Computed values

[the study of a defect in DD-RSH-CAM (with r²SCAN+rVV10's lattice and size correction)] arsenic monosulfide (space group C2/c, #15), Hᵢ defect: donor level below the CBM (DD-RSH-CAM) = 1.48 eV, defect acceptor level above the VBM (DD-RSH-CAM) = 1.52 eV, distance of the deepest charge transition level from the closer band edge, calculated with DD-RSH-CAM = 1.45 eV, E_f(H_i⁺) at the VBM (DD-RSH-CAM, relative to H₂ gas) = 0.24 eV